Simulation summary

At the HSE06 hybrid DFT level, Ti2S (space group P63/mmc) (on the lattice of Ti2Se) shows a density of states within about 0.2 eV of the Fermi level of 0.518 states/eV per atom.